First-principles data

crystal & functional & remark & result \\
\hline
reaction ZrCl4* + Al* → ZrCl3* + AlCl* on Al-terminated D023-ZrAl3(110) & rev-vdW-DF2 & the saddle is only one stage's, and another may be higher; the barrier may be too low, as DFT didn't follow the whole path; DFT didn't follow the whole path & Zr-Cl distance in the transition state (breaking bond) 3.28 Å; Cl-Al distance in the transition state (forming bond) 2.17 Å; magnitude of the transition state's imaginary frequency (rigid slab) 81 cm-1; net Bader charge on the adsorbate in the transition state -1.36 e; zero-point correction to the forward barrier 0.00 eV \\
reaction ZrCp2Cl* → ZrCp2* + Cl* on Si-terminated ZrSi2(021) (axes c < a < b) & rev-vdW-DF2 & - & Zr-Cl distance in the transition state (breaking bond) 3.22 Å; magnitude of the transition state's imaginary frequency (rigid slab) 90 cm-1; net Bader charge on the adsorbate in the transition state 0.19 e; zero-point correction to the forward barrier -0.01 eV \\